Within PET-OMAD-S (machine-learned potential), GeHg₂Se₄ in I4̄2m, no. 121 is found to have a lowest optical phonon frequency at Γ (imaginary shown as negative) of 34.80 1/cm.
Within rev-vdW-DF2, Se₆Ti₂V in C2/m, no. 12 is found to have a density of 5.326 g/cm³, a mean nearest-neighbour distance of 2.521 Å, a lattice parameter along the a axis of 16.00 Å, a length of lattice vector b of 3.440 Å, a unit-cell parameter c of 7.447 Å and a cell angle beta (conventional cell) of 109.3 deg.
Within DFT-r2SCAN, ordered Mg₀.₅Zn₀.₅Te in Pm, no. 6 is found to have an average volume per atom of 31.1 A^3/atom.
MgBi2O6 in C2/m was studied in AM05, where its average volume per atom equals 14.0 A^3/atom.
Cs₂F₆NNa in Fm3̄m, no. 225 was studied in DFT-PBEsol, where its electron band mass equals 1.51 m0.
Within DFT-PBEsol, InAlPSb in P2221 is found to have a bulk modulus of 59 GPa.
TiNb2C2 in P4/mbm was studied in DFT-r2SCAN, where its E_f equals -0.47 eV/atom.
Within DFT-HSE06, BiIn₂LuTe₄ in P2/m, no. 10 (remark: doubtful: the gap is so narrow that the bands may be crossed or inverted) is found to have a calculated direct gap E_g,dir of 0.812 eV.
Within DFT-PBEsol, MgCdCo2O4 in Cmmm is found to have a net spin moment of 0.71 μB/atom.
TiFe2B4 in Immm was studied in DFT-PBEsol, where its spin polarization P close to the Fermi level equals -58.62 % and its highest spin magnetic moment among all atomic sites equals 1.381 μB.
HfHgN₂ in P3m1, no. 156 was studied in DFT-r2SCAN, where its average volume per atom equals 14.0 A^3/atom.
Within DFT-HSE06, Lu₂SeSn in R3̄m, no. 166 is found to have a Debye characteristic temperature from elastic data of 217.4 K.